Calculations on AlGa₄In₂P₇ [Imm2, No. 44] (+2% uniaxial strain parallel to [100]) with DFT-r2SCAN yield a cell volume per atom of 22.0 Å3/atom.
Calculations on CaIn₂Te₄ [I4/m, No. 87] with DFT-r2SCAN yield a ΔH_f of -0.79 eV/atom.